{"formula": "vacant O site near the junction of GeO2 with the (110) surface of Ge", "case": "2-coordinated site (all Ge) in amorphous GeO2, 4.4 Å away from interface 1", "xc": "HISS", "remark": "one site in one model; one charge is only metastable; the same calculation in HSE06 missed its lab check", "E(+2/0) − EV, with EV of Ge [eV]": -0.38, "E(+1/0) − EV, with EV of Ge [eV]": -0.98}
{"formula": "Ge vacancy near the HfO2/Ge(001) interface", "case": "3.2 Å inside the Ge from Ge/HfO2 interface 1 (top (001) face of Ge), site with 4 bonds to Ge", "xc": "TASK", "remark": "one site in one model; includes a wider rearrangement of the stack; not converged with the cell's size; an unsure charge correction; the same calculation in HSE06 missed its lab check", "E(+1/-1) − EV, with EV of Ge [eV]": 0.62}